According to LDA, Bi3O4Br in P4/mmm has a VRH shear modulus G of 38.70 GPa, a Young's modulus (Voigt–Reuss–Hill average) of 99.23 GPa, an elastic constant C11 of 160.1 GPa, an elastic constant C12 of 92.00 GPa and an elastic constant C13 of 38.97 GPa.
According to PBEsol, BaGe2Te3 in P-3m1 has a VRH shear modulus G of 29.06 GPa, a Young's modulus (Voigt–Reuss–Hill average) of 71.82 GPa, an elastic constant C11 of 77.84 GPa, an elastic constant C12 of 16.13 GPa and an elastic constant C13 of 35.84 GPa.
At the PET-OMat-S+D3(BJ) (machine-learned potential) level, GeIBr2 in C2/m shows a VRH shear modulus G of 4.06 GPa, a Young's modulus (Voigt–Reuss–Hill average) of 10.18 GPa and an isotropic Poisson ratio (VRH) of 0.252.
At the PBEsol level, Zn2CdC3N6 in C2/m shows a VRH shear modulus G of 30.52 GPa, a Young's modulus (Voigt–Reuss–Hill average) of 84.02 GPa, a highest Gamma-point phonon wavenumber of the calculated cell of 2034 1/cm, a mixing energy relative to CdCN2 and ZnCN2 in the R-3m structure of 8.819 meV per atom, an isotropic Poisson ratio (VRH) of 0.377 and a vL (polycrystal) of 5.879 km/s.
At the PET-OMAD-S (machine-learned potential) level, Zr2SnGeO8 in Cmmm shows a VRH shear modulus G of 88.20 GPa, a Young's modulus (Voigt–Reuss–Hill average) of 230.7 GPa, an isotropic Poisson ratio (VRH) of 0.308, a vL (polycrystal) of 7.335 km/s, a shear sound speed (polycrystalline) of 3.865 km/s and a Debye characteristic temperature from elastic data of 565.8 K.
At the SevenNet-0 (machine-learned potential) level, SrAg2Se2 in I4/mmm shows a VRH shear modulus G of 12.07 GPa, a Young's modulus (Voigt–Reuss–Hill average) of 33.51 GPa, an energy relative to the P-3m1 phase of 55.41 meV per atom, an isotropic Poisson ratio (VRH) of 0.389, a vL (polycrystal) of 3.217 km/s and a shear sound speed (polycrystalline) of 1.373 km/s.
According to PBEsol, RbZnP in P4/nmm has a VRH shear modulus G of 16.71 GPa, a Young's modulus (Voigt–Reuss–Hill average) of 40.43 GPa, an elastic constant C11 of 74.62 GPa, an elastic constant C12 of 15.02 GPa, an elastic constant C13 of 12.02 GPa and an elastic constant C33 of 20.69 GPa.
According to PET-OMat-S (machine-learned potential), FeCo3Mn4 in Im-3m has a VRH shear modulus G of 93.75 GPa, a Young's modulus (Voigt–Reuss–Hill average) of 233.6 GPa, an elastic constant C11 of 240.9 GPa, an elastic constant C12 of 109.2 GPa, an elastic constant C44 of 118.8 GPa and an isotropic Poisson ratio (VRH) of 0.246.
At the MACE-MPA-0 (machine-learned potential) level, defect zinc-blende Si3P4 shows a VRH shear modulus G of 36.98 GPa, a Young's modulus (Voigt–Reuss–Hill average) of 94.95 GPa, an elastic constant C11 of 109.2 GPa, an elastic constant C12 of 55.29 GPa, an elastic constant C44 of 45.72 GPa and an isotropic Poisson ratio (VRH) of 0.284.
At the PET-OMAD-S (machine-learned potential) level, Ti3NbN4 in I4/mmm shows a VRH shear modulus G of 152.8 GPa, a Young's modulus (Voigt–Reuss–Hill average) of 386.4 GPa, an elastic constant C11 of 591.5 GPa, an elastic constant C12 of 116.3 GPa, an elastic constant C13 of 112.9 GPa and an elastic constant C33 of 591.9 GPa.
At the LDA level, NbIrSn in F-43m shows a VRH shear modulus G of 77.44 GPa, a Young's modulus (Voigt–Reuss–Hill average) of 205.7 GPa, an elastic constant C11 of 294.4 GPa, an elastic constant C12 of 151.7 GPa and an elastic constant C44 of 81.79 GPa.
According to r2SCAN+rVV10, TiHf2S4Se2 in P-3m1 has a VRH shear modulus G of 26.46 GPa, a Young's modulus (Voigt–Reuss–Hill average) of 64.39 GPa, an elastic constant C11 of 140.1 GPa, an elastic constant C12 of 28.57 GPa and an elastic constant C13 of 9.07 GPa.
At the PBEsol level, GaAlBAs3 in P3m1 shows a VRH shear modulus G of 50.07 GPa, a Young's modulus (Voigt–Reuss–Hill average) of 124.9 GPa, an elastic constant C11 of 146.3 GPa, an elastic constant C12 of 44.80 GPa and an elastic constant C13 of 42.20 GPa.
According to PET-OMAD-S (machine-learned potential), BaAgAuSe2 in Cmme has a VRH shear modulus G of 14.10 GPa, a Young's modulus (Voigt–Reuss–Hill average) of 38.73 GPa, an isotropic Poisson ratio (VRH) of 0.374, a vL (polycrystal) of 2.929 km/s, a shear sound speed (polycrystalline) of 1.315 km/s and a Debye characteristic temperature from elastic data of 152.2 K.
According to PET-OMat-S+D3(BJ) (machine-learned potential), B4PAsSb2 in R3m has a VRH shear modulus G of 98.51 GPa, a Young's modulus (Voigt–Reuss–Hill average) of 232.3 GPa, an elastic constant C11 of 258.3 GPa, an elastic constant C12 of 56.91 GPa, an elastic constant C13 of 41.23 GPa and an elastic constant C33 of 291.9 GPa.
At the PET-MAD-S 1.6 (machine-learned potential) level, HgP2 in I4122 shows a VRH shear modulus G of 17.59 GPa, a Young's modulus (Voigt–Reuss–Hill average) of 46.31 GPa, an elastic constant C11 of 52.27 GPa, an elastic constant C12 of 32.69 GPa, an elastic constant C13 of 30.87 GPa and an elastic constant C33 of 95.74 GPa.